{"compound": "BaZn(SeO3)2", "space_group": "P21/m, #11", "method": "DFT (PBE)", "formation energy from the elements [eV/atom]": -1.44}
{"compound": "hafnium manganese silicide (Hf2Mn3Si)", "space_group": "P63/mmc, #194", "method": "DFT (r2SCAN)", "formation energy from the elements [eV/atom]": -0.41}
{"compound": "manganese scandium nitride (Mn4Sc3N8)", "space_group": "R-3m, #166", "method": "DFT (r2SCAN)", "formation energy from the elements [eV/atom]": -1.11}
{"compound": "tantalum niobium sulfide (TaNb2S6)", "space_group": "R-3m, #166", "method": "r²SCAN+D3", "formation energy from the elements [eV/atom]": -1.18}
{"compound": "CaBe2Ge2-type SrPd2Sb2", "method": "DFT (r2SCAN)", "formation energy from the elements [eV/atom]": -0.83}
{"compound": "AsF3", "space_group": "R3m", "method": "rev-vdW-DF2", "formation energy from the elements [eV/atom]": -2.18}
{"compound": "tungsten cobalt nickel silicide (W2CoNiSi2)", "space_group": "Cmcm, #63", "system": "spin polarization neglected", "method": "DFT (r2SCAN)", "formation energy from the elements [eV/atom]": -0.39}
{"compound": "Ba-Zn-Bi compound BaZn2Bi2", "space_group": "I4/mmm, #139", "system": "spin polarization neglected", "method": "DFT (r2SCAN)", "formation energy from the elements [eV/atom]": -0.45}
{"compound": "strontium platinum telluride (SrPtTe)", "space_group": "F-43m, #216", "method": "DFT (PBE)", "formation energy from the elements [eV/atom]": -0.89}
{"compound": "KTl2(CO3)Cl", "space_group": "P63/mmc, #194", "method": "r²SCAN+rVV10", "formation energy from the elements [eV/atom]": -1.50}
{"compound": "magnesium manganese sulfide (MgMnS2)", "space_group": "R-3m, #166", "method": "r²SCAN+rVV10", "formation energy from the elements [eV/atom]": -1.38}
{"compound": "MgZnGe2P4", "space_group": "I-4, #82", "method": "r²SCANh", "formation energy from the elements [eV/atom]": -0.34}
{"compound": "scandium iron boride (ScFeB4)", "space_group": "Cmmm, #65", "system": "spin polarization neglected", "method": "DFT (PBE)", "formation energy from the elements [eV/atom]": -0.67}
{"compound": "Ag2TeO3", "space_group": "P-3, #147", "method": "DFT (PBE)", "formation energy from the elements [eV/atom]": -0.45}
{"compound": "potassium cadmium iodide (KCdI3)", "space_group": "Pnma, #62", "method": "DFT (r2SCAN)", "formation energy from the elements [eV/atom]": -1.09}
{"compound": "potassium barium arsenide (KBaAs)", "space_group": "P63/mmc, #194", "method": "r²SCAN+rVV10", "formation energy from the elements [eV/atom]": -1.01}